Simulation summary

harmonic transition-state theory on RPBE//rev-vdW-DF2 run on RuCl2(CO)3* + AlH2* → RuCl(CO)3* + AlH2Cl* step on the (110) surface of RuAl with mixed Al/Ru termination finished: log10 of the site-normalized forward rate constant in s⁻¹ at unit coverages, 200 °C = 5.6, log10 of the site-normalized forward rate constant in s⁻¹ at unit coverages, 300 °C = 6.9, log10 of the site-normalized forward rate constant in s⁻¹ at unit coverages, 400 °C = 7.9, log10(k_rev/s⁻¹) at 300 °C, per site at unit coverages = -6.7
harmonic transition-state theory on optB88-vdW//rev-vdW-DF2 run on SiH2Br2* → SiHBr2* + H* on the Si-terminated Mo5Si3(110) surface (remark: the same calculation in rev-vdW-DF2 missed its lab check on barriers; it probably has a faster way to split; no saddle was found on the path) finished: decadic logarithm of the forward rate coefficient in s⁻¹ at 200 °C = 12.9, decadic logarithm of the forward rate coefficient in s⁻¹ at 300 °C = 13.0, decadic logarithm of the forward rate coefficient in s⁻¹ at 400 °C = 13.1, log10(k_rev/s⁻¹) at 300 °C, per site at unit coverages = 5.9, reactive sticking coefficient at 300 °C (log10) = 0.0
harmonic transition-state theory on optB88-vdW//rev-vdW-DF2 run on reaction Rh(MeCp)(chd)* + O* → Rh(chd)* + cyclo[C(CH3)(O)CHCHCHCH]* on Rh(111) precovered with 7.6 O per nm², 1.57 nm² cell, chd: 1,3-cyclohexadiene (remark: the same calculation in rev-vdW-DF2 missed its lab check on clean surfaces' barriers; includes a transfer of charge that depends on the cell, and is probably overstated; the layer has a lower arrangement that the search missed; the barrier may be too high, as the path starts above the reactants' lowest state; the layer rearranges into a higher form than its reference, and a lower one may exist; the search may have missed a lower arrangement of the layer; the path may rise further; only an estimate, as no saddle converged; may be too fast, as any rise to the separated fragments isn't counted) finished: log10 of the site-normalized forward rate constant in s⁻¹ at unit coverages, 200 °C = -9.1, log10 of the site-normalized forward rate constant in s⁻¹ at unit coverages, 300 °C = -5.5, log10 of the site-normalized forward rate constant in s⁻¹ at unit coverages, 400 °C = -3.0
harmonic transition-state theory on optB88-vdW//rev-vdW-DF2 run on the reaction AlI3* → AlI2* + I* on Al-terminated θ-CuAl2(001) precovered with 8.2 Cl per nm², 1.46 nm² cell (remark: the same calculation in rev-vdW-DF2 missed its lab check on clean surfaces' barriers; the surface itself rearranges; the layer rearranges into a higher form than its reference, and a lower one may exist; may be too fast, as any rise to the separated fragments isn't counted) finished: decadic logarithm of the forward rate coefficient in s⁻¹ at 200 °C = 2.3, decadic logarithm of the forward rate coefficient in s⁻¹ at 300 °C = 4.2, decadic logarithm of the forward rate coefficient in s⁻¹ at 400 °C = 5.4
harmonic transition-state theory on rev-vdW-DF2 run on the reaction Ru(dmpd)2* → Ru(CH3C(CH)CHC(CH2)CH3)(dmpd)* + H* on Ru(10-15) precovered with 11.8 H per nm², 1.69 nm² cell, dmpd: 2,4-dimethylpentadienyl (remark: this method missed its lab check on clean surfaces' barriers; an adsorbed state may be short-lived; may be too fast, as any rise to the separated fragments isn't counted) finished: decadic logarithm of the forward rate coefficient in s⁻¹ at 200 °C = 13.0, decadic logarithm of the forward rate coefficient in s⁻¹ at 300 °C = 13.1, decadic logarithm of the forward rate coefficient in s⁻¹ at 400 °C = 13.1
harmonic transition-state theory on r²SCAN+rVV10//rev-vdW-DF2 run on splitting of surface-bound SiI3 into surface-bound SiI2 and one iodine adatom on the silicon/titanium-terminated (131) face of C54 TiSi2 (a-axis shortest, c-axis longest) (remark: the same calculation in rev-vdW-DF2 missed its lab check on barriers) finished: decadic logarithm of the forward rate coefficient in s⁻¹ at 200 °C = 11.9, decadic logarithm of the forward rate coefficient in s⁻¹ at 300 °C = 12.0, decadic logarithm of the forward rate coefficient in s⁻¹ at 400 °C = 12.1, log10(k_rev/s⁻¹) at 300 °C, per site at unit coverages = 8.2
harmonic transition-state theory on r²SCAN+rVV10//rev-vdW-DF2 run on HCOOH(ads) → COOH(ads) + H(ads) on acetylacetonate-covered Ir(111) (1.9 ligands/nm²), 1.61 nm² cell, acac: acetylacetonate (remark: the same calculation in rev-vdW-DF2 missed its lab check on clean surfaces' barriers) finished: decadic logarithm of the forward rate coefficient in s⁻¹ at 200 °C = 7.5, decadic logarithm of the forward rate coefficient in s⁻¹ at 300 °C = 8.1, decadic logarithm of the forward rate coefficient in s⁻¹ at 400 °C = 8.6, log10(k_rev/s⁻¹) at 300 °C, per site at unit coverages = -0.4
harmonic transition-state theory on r²SCAN+rVV10//rev-vdW-DF2 run on reaction AlCl* → Al* + Cl* on Al/Rh-terminated RhAl(110) precovered with 4.9 AlCl per nm², surface cell area 1.01 nm² (remark: the same calculation in rev-vdW-DF2 missed its lab check on clean surfaces' barriers; the barrier may be too high, as the path starts above the reactants' lowest state) finished: decadic logarithm of the forward rate coefficient in s⁻¹ at 200 °C = -7.6, decadic logarithm of the forward rate coefficient in s⁻¹ at 300 °C = -4.1, decadic logarithm of the forward rate coefficient in s⁻¹ at 400 °C = -1.7
harmonic transition-state theory on optB88-vdW//rev-vdW-DF2 run on HCOOH(ads) → HCO(ads) + OH(ads) on ethylbenzene-precovered Mo(321) (1.2 PhEt per nm²), 1.67 nm² cell, PhEt: ethylbenzene (remark: the same calculation in rev-vdW-DF2 missed its lab check on clean surfaces' barriers) finished: decadic logarithm of the forward rate coefficient in s⁻¹ at 200 °C = 11.2, decadic logarithm of the forward rate coefficient in s⁻¹ at 300 °C = 11.5, decadic logarithm of the forward rate coefficient in s⁻¹ at 400 °C = 11.7, log10(k_rev/s⁻¹) at 300 °C, per site at unit coverages = -4.6
harmonic transition-state theory on optB88-vdW//rev-vdW-DF2 run on reaction Zr(CH3O)(MeCp)2(CH3)* → Zr(MeCp)2(CH3)* + CH3O* on Si-terminated ZrSi2(021) (axes c < a < b) (remark: the same calculation in rev-vdW-DF2 missed its lab check on barriers; an earlier saddle may be higher; only an estimate, as no saddle converged) finished: decadic logarithm of the forward rate coefficient in s⁻¹ at 200 °C = 2.6, decadic logarithm of the forward rate coefficient in s⁻¹ at 300 °C = 4.2, decadic logarithm of the forward rate coefficient in s⁻¹ at 400 °C = 5.3, log10(k_rev/s⁻¹) at 300 °C, per site at unit coverages = 0.7, reactive sticking coefficient at 300 °C (log10) = -2.7
harmonic transition-state theory on optB88-vdW//rev-vdW-DF2 run on decomposition of SiHCl3* to SiHCl2* + Cl* over silicon-terminated NbSi2(10-12) with preadsorbed bromine (6.5 atoms/nm²), surface cell area 1.53 nm² (remark: the same calculation in rev-vdW-DF2 missed its lab check on clean surfaces' barriers; the surface itself rearranges; the layer rearranges into a higher form than its reference, and a lower one may exist) finished: decadic logarithm of the forward rate coefficient in s⁻¹ at 200 °C = -17.8, decadic logarithm of the forward rate coefficient in s⁻¹ at 300 °C = -12.6, decadic logarithm of the forward rate coefficient in s⁻¹ at 400 °C = -9.0, log10(k_rev/s⁻¹) at 300 °C, per site at unit coverages = -5.4, log10 of the unblocked reaction probability per gas-surface encounter at 300 °C (no blocking by the layer) = -25.0
harmonic transition-state theory on rev-vdW-DF2 run on reaction SiH3N(CH3)2* → N(CH3)2* + SiH3* on Si-terminated TaSi2(10-12) precovered with 3.9 N(CH3)2 per nm², surface cell area 1.53 nm² (remark: this method missed its lab check on clean surfaces' barriers; an adsorbed state may be short-lived; it may split as it lands; the barrier may be far too high, as the path may not begin at the reactant's lowest pose; the layer rearranges into a higher form than its reference, and a lower one may exist; a lower path, on which other bonds change too, may exist; may be too fast, as any rise to the separated fragments isn't counted) finished: decadic logarithm of the forward rate coefficient in s⁻¹ at 200 °C = -1.5, decadic logarithm of the forward rate coefficient in s⁻¹ at 300 °C = 0.5, decadic logarithm of the forward rate coefficient in s⁻¹ at 400 °C = 1.8
harmonic transition-state theory on r²SCAN+rVV10//rev-vdW-DF2 run on Al–N(CH3)2 bond cleavage in Al(N(CH3)2)* to give Al* + N(CH3)2* on the Al-terminated (10-11) surface of Ni2Al3 (remark: the same calculation in rev-vdW-DF2 missed its lab check on barriers) finished: decadic logarithm of the forward rate coefficient in s⁻¹ at 200 °C = 4.0, decadic logarithm of the forward rate coefficient in s⁻¹ at 300 °C = 5.7, decadic logarithm of the forward rate coefficient in s⁻¹ at 400 °C = 6.9, log10(k_rev/s⁻¹) at 300 °C, per site at unit coverages = 1.6
harmonic transition-state theory on optB88-vdW//rev-vdW-DF2 run on reaction Sc(cyclo[CCHCHCHCH])(Cp)* → Sc(Cp)* + cyclo[CCHCHCHCH]* on Sc/Si-terminated ScSi(010) (axes c < a < b) (remark: the same calculation in rev-vdW-DF2 missed its lab check on barriers; a much lower path may exist; no saddle, and the path may rise further) finished: decadic logarithm of the forward rate coefficient in s⁻¹ at 200 °C = -8.9, decadic logarithm of the forward rate coefficient in s⁻¹ at 300 °C = -4.9, decadic logarithm of the forward rate coefficient in s⁻¹ at 400 °C = -2.1, log10(k_rev/s⁻¹) at 300 °C, per site at unit coverages = 7.9
harmonic transition-state theory on RPBE//rev-vdW-DF2 run on splitting of Co(CO)3(NO)* into Co(CO)2(NO)* + CO* on the mixed cobalt/silicon-terminated CoSi2(110) surface (remark: a bond is so stretched that an adsorbate may be little more than its pieces; a ligand is bound by another atom than usual; the barrier may be far too high, as the path may not begin at the reactant's lowest pose; it probably has a faster way to split; the saddle is mainly another motion than the bond's breaking) finished: decadic logarithm of the forward rate coefficient in s⁻¹ at 200 °C = 6.0, decadic logarithm of the forward rate coefficient in s⁻¹ at 300 °C = 7.3, decadic logarithm of the forward rate coefficient in s⁻¹ at 400 °C = 8.2
harmonic transition-state theory on r²SCAN+rVV10//rev-vdW-DF2 run on CF2C(O)CC(CF)O* → CC(O)CC(CF2)O* + F* step on the (001) face of Al/Cu-terminated η2-CuAl, indexed with b < c < a (remark: the same calculation in rev-vdW-DF2 missed its lab check on barriers; no saddle, as the path falls straight to the products) finished: decadic logarithm of the forward rate coefficient in s⁻¹ at 200 °C = 13.0, decadic logarithm of the forward rate coefficient in s⁻¹ at 300 °C = 13.1, decadic logarithm of the forward rate coefficient in s⁻¹ at 400 °C = 12.9, log10(k_rev/s⁻¹) at 300 °C, per site at unit coverages = -9.0
harmonic transition-state theory on RPBE//rev-vdW-DF2 run on the reaction Co(CH2CHCH2)(CO)3* + O* → Co(CO)3* + CH2CHCH2O* on Co(0001) (remark: a ligand is bound by another atom than usual; only an estimate, as no saddle converged) finished: log10 of the site-normalized forward rate constant in s⁻¹ at unit coverages, 200 °C = -4.6, log10 of the site-normalized forward rate constant in s⁻¹ at unit coverages, 300 °C = -1.5, log10 of the site-normalized forward rate constant in s⁻¹ at unit coverages, 400 °C = 0.7, log10(k_rev/s⁻¹) at 300 °C, per site at unit coverages = 1.0
harmonic transition-state theory on RPBE//rev-vdW-DF2 run on the reaction MoO2Br2* → MoO2Br* + Br* on Si-terminated tetragonal MoSi2(112) precovered with 7.3 H per nm², 1.24 nm² cell (remark: the surface itself rearranges; the layer rearranges into a higher form than its reference, and a lower one may exist; the saddle has no imaginary mode on a rigid slab; may be too fast, as any rise to the separated fragments isn't counted) finished: decadic logarithm of the forward rate coefficient in s⁻¹ at 200 °C = 3.8, decadic logarithm of the forward rate coefficient in s⁻¹ at 300 °C = 5.3, decadic logarithm of the forward rate coefficient in s⁻¹ at 400 °C = 6.4
harmonic transition-state theory on RPBE//rev-vdW-DF2 run on reaction AlCpCl* → AlCl* + (Cp)* on Al/Co-terminated CoAl(110) (remark: an adsorbate's ring lies on the surface, and has nearly left its metal) finished: decadic logarithm of the forward rate coefficient in s⁻¹ at 200 °C = 9.7, decadic logarithm of the forward rate coefficient in s⁻¹ at 300 °C = 10.4, decadic logarithm of the forward rate coefficient in s⁻¹ at 400 °C = 10.8
harmonic transition-state theory on optB88-vdW//rev-vdW-DF2 run on reaction Ni(CH2CHCH2)(Cp)* → Ni(cyclo[CCHCHCHCH])(CH2CHCH2)* + H* on Si-terminated NiSi2(111) precovered with 5.2 CH2CHCH2 per nm², surface cell area 1.15 nm² (remark: the same calculation in rev-vdW-DF2 missed its lab check on clean surfaces' barriers; the surface itself rearranges; the layer rearranges into a lower form than its reference; the layer has a lower arrangement that the search missed; the saddle has no imaginary mode on a rigid slab; counts from the reactant's rearranged layer; the search may have missed a lower arrangement of the layer; a lower path may have been missed; may be too fast, as any rise to the separated fragments isn't counted) finished: decadic logarithm of the forward rate coefficient in s⁻¹ at 200 °C = -14.7, decadic logarithm of the forward rate coefficient in s⁻¹ at 300 °C = -10.1, decadic logarithm of the forward rate coefficient in s⁻¹ at 400 °C = -6.8
harmonic transition-state theory on rev-vdW-DF2 run on surface reaction SiI2CH2CHCH2(a) → CH2CHCH2(a) + SiI2(a) on NiSi(010) terminated by both Ni and Si atoms (cell with b < a < c) (remark: this method missed its lab check on barriers; further bonds break past the saddle) finished: decadic logarithm of the forward rate coefficient in s⁻¹ at 200 °C = -0.9, decadic logarithm of the forward rate coefficient in s⁻¹ at 300 °C = 1.7, decadic logarithm of the forward rate coefficient in s⁻¹ at 400 °C = 3.6, log10(k_rev/s⁻¹) at 300 °C, per site at unit coverages = 1.0
harmonic transition-state theory on rev-vdW-DF2 run on the reaction Al(CH3)* → Al* + CH3* on Al/Ir-terminated IrAl(110) precovered with 9.8 Al per nm², 1.02 nm² cell (remark: this method missed its lab check on clean surfaces' barriers; an adsorbed state may be short-lived; the search may have missed a lower arrangement of the layer) finished: decadic logarithm of the forward rate coefficient in s⁻¹ at 200 °C = 8.0, decadic logarithm of the forward rate coefficient in s⁻¹ at 300 °C = 8.8, decadic logarithm of the forward rate coefficient in s⁻¹ at 400 °C = 9.4
harmonic transition-state theory on RPBE//rev-vdW-DF2 run on reaction Pt(CH3)2(CO)2* + H* → Pt(CH3)(CO)2* + CH4* on Si-terminated PtSi(011) (axes b < a < c) precovered with 2.5 H per nm², surface cell area 1.58 nm² (remark: it may split as it lands; may be too fast, as any rise to the separated fragments isn't counted) finished: log10 of the site-normalized forward rate constant in s⁻¹ at unit coverages, 200 °C = -0.6, log10 of the site-normalized forward rate constant in s⁻¹ at unit coverages, 300 °C = 1.8, log10 of the site-normalized forward rate constant in s⁻¹ at unit coverages, 400 °C = 3.5
harmonic transition-state theory on rev-vdW-DF2 run on bond-breaking step that turns adsorbed SiI2N(CH3)2 into adsorbed SiIN(CH3)2 plus iodine adatom on Si/Ti-terminated Ti5Si3(0001) (remark: this method missed its lab check on barriers; the program warned about an electronic state) finished: decadic logarithm of the forward rate coefficient in s⁻¹ at 200 °C = 5.1, decadic logarithm of the forward rate coefficient in s⁻¹ at 300 °C = 6.4, decadic logarithm of the forward rate coefficient in s⁻¹ at 400 °C = 7.3, log10(k_rev/s⁻¹) at 300 °C, per site at unit coverages = -5.1
harmonic transition-state theory on r²SCAN+rVV10//rev-vdW-DF2 run on dissociation of adsorbed AlH(CH3)2 into adsorbed AlH(CH3) and CH3 on the Al/Ni-terminated NiAl(110) surface bearing 2.4 cyclopentadienyl (Cp) per nm², surface cell area 1.64 nm² (remark: the same calculation in rev-vdW-DF2 missed its lab check on clean surfaces' barriers; the layer rearranges into a higher form than its reference, and a lower one may exist; the search may have missed a lower arrangement of the layer) finished: decadic logarithm of the forward rate coefficient in s⁻¹ at 200 °C = 6.1, decadic logarithm of the forward rate coefficient in s⁻¹ at 300 °C = 7.3, decadic logarithm of the forward rate coefficient in s⁻¹ at 400 °C = 8.1
harmonic transition-state theory on rev-vdW-DF2 run on cyclo[C(CH3)(SiI2)CHCHCHCH]* → (MeCp)* + SiI2* on the Si-terminated HfSi(210) surface (axes b < c < a) (remark: this method missed its lab check on barriers) finished: decadic logarithm of the forward rate coefficient in s⁻¹ at 200 °C = 3.9, decadic logarithm of the forward rate coefficient in s⁻¹ at 300 °C = 5.6, decadic logarithm of the forward rate coefficient in s⁻¹ at 400 °C = 6.8, log10(k_rev/s⁻¹) at 300 °C, per site at unit coverages = 0.3
harmonic transition-state theory on r²SCAN+rVV10//rev-vdW-DF2 run on decomposition of TaI2* to TaI* + I* over aluminum-terminated Al3Ta(110) with preadsorbed carbon (9.3 atoms/nm²), surface cell area 1.4 nm² (remark: the same calculation in rev-vdW-DF2 missed its lab check on clean surfaces' barriers; the surface itself rearranges; the layer rearranges into a lower form than its reference; a pose with a barely broken bond is lower; an adsorbed state may be short-lived; the layer has a lower arrangement that the search missed; counts from the reactant's rearranged layer; the top may be too high, as its layer is in a higher form than the reactant's; the search may have missed a lower arrangement of the layer; may include a further rebuilding of the surface) finished: decadic logarithm of the forward rate coefficient in s⁻¹ at 200 °C = 5.4, decadic logarithm of the forward rate coefficient in s⁻¹ at 300 °C = 6.6, decadic logarithm of the forward rate coefficient in s⁻¹ at 400 °C = 7.4
harmonic transition-state theory on rev-vdW-DF2 run on reaction Pt(CH3)2(Cp)* → Pt(CH3)(Cp)* + CH3* on Pt(111) (remark: this method missed its lab check on barriers; an adsorbate's ring lies on the surface, and has nearly left its metal) finished: decadic logarithm of the forward rate coefficient in s⁻¹ at 200 °C = 6.6, decadic logarithm of the forward rate coefficient in s⁻¹ at 300 °C = 7.6, decadic logarithm of the forward rate coefficient in s⁻¹ at 400 °C = 8.4, log10(k_rev/s⁻¹) at 300 °C, per site at unit coverages = 4.4
harmonic transition-state theory on rev-vdW-DF2 run on reaction Co(tmeda)Cl2* → CoCl2* + tmeda* on Co/Si-terminated CoSi(100) precovered with 14.1 Si per nm², 1.56 nm² cell, tmeda: tetramethylethylenediamine (remark: this method missed its lab check on clean surfaces' barriers; the surface itself rearranges; an adsorbed state may be short-lived; a lower path, on which other bonds change too, may exist; only an estimate, as no saddle converged; may be too fast, as any rise to the separated fragments isn't counted; further bonds break past the saddle) finished: decadic logarithm of the forward rate coefficient in s⁻¹ at 200 °C = 5.1, decadic logarithm of the forward rate coefficient in s⁻¹ at 300 °C = 6.7, decadic logarithm of the forward rate coefficient in s⁻¹ at 400 °C = 7.8